Calculated properties

Formula, Space group, System, Theory, Result, experiment
face-centered cubic platinum, -, -, GGA-PBEsol, density of states within about 0.2 eV of the Fermi level 1.797 states/eV per atom; mean Fermi velocity 4.250 10⁵ m/s; shear modulus (Hill average) 65.73 GPa; Young's modulus (Hill average) 183.1 GPa; elastic constant C11 351.7 GPa; elastic constant C12 251.9 GPa, "shear modulus = 63 GPa, Young's modulus = 168 GPa (fcc), C11 = 347 GPa (fcc), C12 = 250 GPa (single crystal)"
tetragonal Al5Ni4Co, "P4/mmm, #123", -1% axial strain in the [100] direction, GGA-PBEsol, "density of states within about 0.2 eV of the Fermi level 0.463 states/eV per atom; energy relative to the unstrained cell 0.515 meV/atom; uniaxial stress, positive in tension -1.629 GPa", -